Simulation summary

According to ωB97X-D3(BJ), the homogeneous gas-phase protolytic reaction between WOCl$_3$F and HF producing WOCl$_2$F$_2$ and HCl has a change in entropy from reactants to products at 298 K and 1 bar of -3.5 J/(mol K) and a reaction zero-point energy change ΔE$_{ZPE}$ of -3.9 kJ mol⁻¹.

According to HSE06 on r2SCAN+rVV10 geometries, tetragonal (P42/nmc) ZrO2 with Be on 3.12% of the cation sites and compensating vacancies on 1.56% of the O sites (clamped to the polar phase's (111) plane at +2% biaxial strain, in its own lowest orientation, one quasi-random Zr31BeO63 cell) (remark: the same calculation in r2SCAN+rVV10 missed its lab check; the tetragonal cell is distorted, and is tetragonal only on average) has a relative energy with respect to the ferroelectric Pca2_1 film of -9.4 meV per formula unit.

At the PBEsol ΔSCF on r2SCAN+rVV10 geometries level, an F atom (bonded to Ge of the surface; F-surface Ge 1.77 Å) of reacted SF4 (split into F2S (on Ge) and 2 × F (on Ge)) on bare Ge(100) p(2×2) surface with tilted dimers (coverage 0.78 per nm²) (remark: its lab check passed, but had no case like this; other products may be lower) shows a F 1s BE (vs. E$_{vac}$ of the adsorbate-free surface, one-point calibration to experiment) of 688.50 eV.

According to DD-r2SCAN, the $\mathrm{Y_{Zr}}$ defect in m-ZrO$_2$ (net spin 2 μB at charge +1 and 1 μB at charge 0, in a metastable form at charge 0) (remark: the same atoms are lower as another defect; such values missed their lab check) has a vertical emission energy for radiative electron capture at charge state +1 of 3.85 eV.

According to DFT-PBEsol, the band of the O-H stretch of weakly hydrogen-bonded OH bonded to Ga and In (one mode per cell) at the reacting site after the step O-Si(SiCl3)Cl2* + H2O → O-Si(SiCl3)Cl(OH)* + HCl (earlier: Si2Cl6 binds at O-H and loses Cl as HCl; SiCl3 = trichlorosilyl) on amorphous InGaZnO4 with 6.9 OH per nm² (1.2 nm² cell) (remark: not checked against measurements; one small patch, and a learned potential made the glass; another conformer than in r2SCAN+rVV10; the product may have lower forms) has a surface-normal component of the infrared intensity per cell of 71 km/mol.

According to r2SCAN+rVV10, the band of the bend of OH bonded to three Mg (mixed with the bend of OH bonded to Hf and three Mg; the 3rd highest in wavenumber of 4 such; 3 modes per cell) at the reacting site after the step O-H* + Hf(NMe2)4 → O-Hf(NMe2)3* + HNMe2 on MgO(111) hydroxylated to 13.1 bridging OH per nm² (0.9 nm² cell) (remark: not checked against measurements; the product may have lower forms) has a surface-normal component of the infrared intensity per cell of 29 km/mol.

According to DFT-r2SCAN, the nearest metal to an H on metal at interstitial H (charge -1) in amorphous Ga-Zn mixed oxide with a molar Ga-to-Zn ratio of 1:5 (remark: such values missed their lab check; a learned potential made the glass; some sites include a lasting rearrangement of the glass; most sites probably have a lower form) has an average magnitude of C_Q(⁶⁷Zn) over 26 such Zn sites of 19.9 MHz, a smallest absolute ⁶⁷Zn quadrupole coupling constant C_Q among 26 sites occupied by Zn of 4.3 MHz, a max abs(C_Q) of ⁶⁷Zn over 26 sites where the atom is Zn of 40.7 MHz, a 1σ width of the distribution of zinc-67 quadrupolar coupling (C_Q) magnitudes over 26 Zn sites of 8.9 MHz, a ⁶⁷Zn NQCC magnitude abs(C_Q), averaged over the 23 sites where it is bonded to 3 O and 1 H of 20.6 MHz and a ⁶⁷Zn NQCC magnitude abs(C_Q), averaged over the 3 sites where it is bonded to 4 O and 1 H of 14.3 MHz.

At the rev-vdW-DF2 level, the decomposition of surface-bound SiH$_3$CH$_3$ to surface-bound SiH$_2$CH$_3$ and H on Si-terminated MnP-type RhSi(011) (b < a < c) bearing a Cl precoverage of 8.8 per nm² (1.58 nm² cell) (remark: this method missed its lab check on clean surfaces' barriers; it binds differently on the clean surface) shows an E$_{TS}$(covered) − E$_{TS}$(clean), both relative to the gas phase of 0.19 eV.

At the DFT-HSE06 level, the $\mathrm{Mg_{Bi}}$ defect in rhombohedral Bi$_2$Te$_3$ (R$\bar{3}$m) (with the pure elements as reservoirs) (remark: not checked against measurements) shows a defect formation enthalpy with the Fermi energy at midgap of -1.24 eV, a defect charge state q (E$_F$ at midgap) of -1 e and a charge-state -1 formation energy (E$_F$ at the VB maximum) of -0.80 eV.

According to HSE06-D3(BJ)//r2SCAN+rVV10, a neutral Te atom on Si's site in Si(111):H (1.15 nm² cell) (remark: r2SCAN+rVV10 missed its lab check) has a segregation energy from the eighth atomic layer to the top atomic layer (negative if favourable) of 0.98 eV, an E$_{seg}$, L8 → L4 (negative if favorable) of 0.07 eV and a ΔE$_{seg}$, L8 → L1 plus desorption of that site's H as ½ H$_2$ (negative if favourable) of -1.53 eV.

At the PBEsol on r2SCAN+rVV10 geometries level, (Ga, F) co-substituted perovskite SrZrO$_3$ (1 Ga on Zr sites and 1 F on O sites per 8 formula units) (lowest arrangement found, stress-free, space group P1, pseudocubic axes a ≤ b ≤ c) (remark: this method missed its lab check) shows a high-frequency dielectric constant along a of 4.56, an optical dielectric constant along the b axis of 4.57 and a clamped-ion dielectric constant in the c direction of 4.47.

At the ωB97M-V//ωB97X-D3(BJ) level, gaseous Ru(hfac)(CO)2 (name: dicarbonyl(hexafluoroacetylacetonato)ruthenium) (remark: not checked against measurements) shows an adiabatic electron affinity of 2.41 eV.

According to r2SCAN ΔSCF, an In atom (neighbours O at 2.07, 2.07, 2.13, 2.17 and 2.18 Å; nearest metal Ga at 3.14 Å; 2.66 Å from the defect) at interstitial H (charge +1; as a hydroxyl; nearest metals In at 2.7 Å, In at 2.7 Å, In at 2.8 Å, Ga at 3.0 Å and Ga at 3.4 Å) in amorphous In-Ga mixed oxide with a molar In-to-Ga ratio of 1:1 (remark: not checked against measurements; a learned potential made the glass; without the cell's charged background, about 0.2 eV higher per unit of positive charge) has a ΔBE(In 3d) relative to the In mean in the defect-free film of 0.34 eV.

At the r2SCAN+rVV10 level, a 4-atom aluminum cluster supported on monolayer SnS$_2$ in the 1T phase (lowest form found, unreacted with the surface) (remark: this method missed its lab check; rests on an intact structure that is metastable against reacting with the surface; the flat form isn't level) shows an E$_f$/atom, referenced to the bulk metal of 0.69 eV, an E$_b$/n relative to isolated gas-phase atoms (positive = bound) of 3.05 eV and an E$_{frag}$ (2 + 2 atoms, fragments adsorbed) of 2.17 eV.

According to ωB97M-V/C-PCM//B3LYP-D4, the aqueous cleavage of the Si-O bond of SiF3-OGa(OH)2(H2O) (a cluster model of a silicate of Ga) by HF2⁻ (3 further explicit waters, etchant at 1 mol/L, associative path) (remark: this method missed its lab check; includes the metal's uptake of water; the metal may hold too few waters; forms with a further bridge, which can be much lower, were left out) has a G(reactant complex) − G(separated reactants) at 25 °C of -19.4 kJ mol⁻¹, a ΔG‡(TS1) vs. separated reactants (Si–F formation + H transfer, 25 °C) of 0.1 kJ mol⁻¹, a Gibbs free energy of the first intermediate (adduct) relative to the separated reactants at 25 °C of -39.5 kJ mol⁻¹, a ΔG(separated reactants → adduct Int2) at 25 °C of -37.6 kJ mol⁻¹, a ΔG(25 °C) for separated reactants → TS3 (H transfer accompanying Si–F formation) of -24.6 kJ mol⁻¹ and a Gibbs free energy of the third intermediate (adduct) relative to the separated reactants at 25 °C of -70.4 kJ mol⁻¹.

According to r2SCAN with HSE06 band edges, the $\mathrm{Pt_{Sc}}$ defect in ordered Sc$_{0.125}$Al$_{0.875}$N (Cm) (an ordered alloy, in the growth that favours it most, with chemical potentials relative to the elements of -0.39 eV for Pt and -3.33 eV for Sc) (remark: the host itself is unstable; the chemical potentials are unsure; an unsure finite-size correction; not checked against measurements) has a charge-state +3 formation energy (E$_F$ at the VB maximum) of 0.96 eV and a charge-state -3 formation energy (E$_F$ at the VB maximum) of 16.01 eV.

At the rev-vdW-DF2 level, an ordered monolayer of the sulfonic acid C4H10O3S (R-SO3H → RSO3* + H*, R = butyl, H* on a surface anion) on bare tetragonal SrTiO3(001), SrO-ended (3.3 molecules per nm², 1 per cell) (remark: this kind of calculation missed its lab check; such changes were mostly too negative) shows a WF shift vs. uncoated substrate (flat-band vacuum-level step) of 1.11 eV.

At the rev-vdW-DF2 level, the reaction Rh(EtCp)(chd)* → Rh(EtCp)* + chd* on Rh(111) precovered with 10.2 H per nm² (1.57 nm² cell, chd: 1,3-cyclohexadiene) (remark: DFT didn't follow the whole path) shows a Rh-C bond length in the transition state (breaking bond) of 2.73 Å, an imaginary frequency of the transition state (magnitude, rigid slab) of 59 cm^-1, a Q$_{ads}$^TS (Bader, net) of -0.15 e and a zero-point energy contribution to the forward activation barrier of -0.11 eV.

At the DFT-PBEsol level, the band of the bend of OH bonded to Si (mixed with the Si-O stretch of OH bonded to Si; motion of the slab's own bonds; the lower in wavenumber of 2 such; one mode per cell) at the reacting site before the step In-O-H* + HfCl4 → In-O-HfCl3* + HCl (earlier: InMe3 binds at O-H and loses Me as CH4, then H2O replaces the grafted group's Me with OH, releasing CH4 (twice)) on α-cristobalite SiO2(101) with 4.9 single silanols per nm² (1.6 nm² cell) (remark: such values missed their lab check in r2SCAN+rVV10) shows a harmonic wavenumber of 874 cm^-1.

According to DFT-r2SCAN, the ($\mathrm{Al_{Ga}}$–$\mathrm{Si_{Ga}}$) defect complex in wurtzite GaN (P6$_3$mc) (charge +1, atom: N with 1 Si at 1.79 Å, 1 Al at 1.95 Å and 2 Ga at 2.02 Å, 1.8 Å from the defect) has a QTAIM atomic charge of N in the ground state of -2.03 e and a Bader charge difference Δq of N (defective minus pristine crystal) of -0.42 e.

At the r2SCAN+rVV10 + spin-orbit coupling level, sulfur substituting for selenium in a free-standing black-phosphorus-like puckered GeSe monolayer (remark: the same atoms are lower as another defect; an unsure charge correction; such values missed their lab check) shows a transition level (0/2-) above E$_v$ of 2.10 eV, a transition level (0/2-) below E$_c$ of -0.53 eV and an ε(0/-2) vs. vacuum of -2.87 eV.

According to HSE06-D3(BJ)//r2SCAN+rVV10, the ligand transfer Cl* + Hdmae → dmae* + HCl (dmae = 2-dimethylaminoethoxide), which hands dmae to a top Mg atom (originally bonded to 5 Cl) on (10$\bar{1}$4) facet of MgCl$_2$ (1.56 nm² cell) (remark: r2SCAN+rVV10 missed its lab check on barriers; a lower path may exist) has an intrinsic activation energy (relative to the adsorbed reactant) of 1.34 eV, an energy of the TS referenced to the separated reactants of -0.11 eV and an energy barrier of the back reaction from the adsorbed products of 0.54 eV.

According to ωB97X-D3(BJ), the gas-phase addition of CH$_3$OH to copper mono(acetylacetonate) producing CuH(CH$_3$O)(acac) (acac: acetylacetonate) (remark: a species has a lower, rearranged form) has an interatomic distance of the former O–H bond in the product of 2.09 Å, an O-H Mayer BO (cleaved bond, product) of 0.08, a Cu-O distance in the product (new bond) of 1.76 Å, a Mayer bond order of the product's new copper–oxygen bond of 0.95, a Cu-H distance in the product (new bond) of 1.41 Å and a Mayer bond order of the product's new copper–hydrogen bond of 0.81.

According to r2SCAN+rVV10, a single Pd adatom on Si(111), with one F on each top Si atom (remark: the saddle lies beneath the surface; an idealized termination) has a d$_{min}$(adatom–Si) at the saddle point of the lowest-energy hopping path of 2.35 Å, a Δz from the clean surface's topmost atom, at the saddle point of the hop with the lowest activation energy of -3.54 Å and a size of the adatom's Hirshfeld spin moment at the activated state of the easiest hop of 0.00 Bohr magnetons.